Task: estimate the r2SCAN+U result for BaPu2F8 [#2].
Answer: magnitude of the Pu spin magnetic moment with spin-orbit coupling 4.28 Bohr magnetons

Task: estimate the r2SCAN+U result for Fe3Sb4O6F6 [R3m].
Answer: average net Bader charge per Fe atom 1.57 e, average net Bader charge per Sb atom 2.05 e, average net Bader charge per O atom -1.32 e and average net Bader charge per F atom -0.83 e

Q: What does HSE06 hybrid DFT give for BaYCu2O5 [#123]?
A: The calculated band gap is 1.1 eV.

Task: estimate the r2SCAN+U result for BaYCuCoO5 [#129].
Answer: Pugh's ratio B/G 2.05, speed of longitudinal sound waves 6.00 km/s, shear wave velocity 3.26 km/s, average sound velocity 3.64 km/s, Debye temperature 466 K and κ_min 1.3 W m⁻¹ K⁻¹

Q: What does r2SCAN meta-GGA give for KCuMnSe2S [#63]?
A: The Cu atomic magnetic moment μ(Cu) is -0.15 Bohr magnetons, the Mn atomic magnetic moment μ(Mn) is 3.69 Bohr magnetons, the Se atomic magnetic moment μ(Se) is -0.13 Bohr magnetons and the S atomic magnetic moment μ(S) is -0.13 Bohr magnetons.

Q: What does r2SCAN+rVV10 give for K3LaNd2Te6 [C2/m]?
A: The ΔE(VB1–VB2) is 0.00 eV.

Task: estimate the r2SCAN+rVV10 result for Y6ZnTe3S2 [C2/m].
Answer: real part of the dielectric function at 633 nm 1.3 and ε2 at 633 nm 7.6

Q: What does r2SCAN+U+rVV10 give for C12H20CoN2O12 [#2]?
A: The shear modulus is 7.5 GPa, the Young's modulus E is 20.4 GPa, the transverse contraction ratio is 0.36, the density is 1.82 g/cm3, the K is 19.0 GPa and the universal anisotropy index A^U is 6.2.